First-principles data

PBE+D3 run on langasite-type Ba3Zn3P2TeO14 finished: formation energy from the elements = -2.18 eV atom⁻¹
LDA run on TiNbRu2 [Fm-3m], (110) surface, 8.7 Å film (remark: doubtful: it includes the strain energy of another functional's geometry) finished: surface energy σ = 2.49 J/m^2
LDA run on hexagonal diamond tin [P63/mmc, hexagonal], (0001) facet, hydrogen-terminated film, 7.7 Å thick (remark: doubtful: it includes the strain energy of another functional's geometry) finished: surface formation energy with respect to the bulk and H2 molecules = 0.325 J/m^2
PET-OMat-S (machine-learned potential) run on Hg4SeS3 [Pmm2, orthorhombic] finished: bulk modulus B0 = 47 GPa
GGA-PBE run on BeZnSTe [R3m, rhombohedral], (11-20) facet, 5.9 Å thick film finished: conduction band minimum below the vacuum level = 4.07 eV
PBE+D3(BJ) run on Zn2SiO4 [Pbam] (remark: doubtful: it includes the strain energy of another functional's geometry) finished: formation energy from the elements = -1.92 eV atom⁻¹; vs observed: Zn2SiO4 (willemite, R-3): formation enthalpy = -1645 kJ/mol (298 K)
GGA-PBEsol run on szomolnokite (H2FeSO5) (remark: not the ground state) finished: largest local magnetic moment (spin contribution) = 3.363 Bohr magnetons
GGA-PBE run on gallium aluminum oxide (GaAl3O6) [R3, rhombohedral], neutral aluminum-site vacancy (site 3 of 3), relative to the pure elements, supercell of 40 atoms (remark: doubtful: it includes the strain energy of another functional's geometry) finished: E_form = 11.71 eV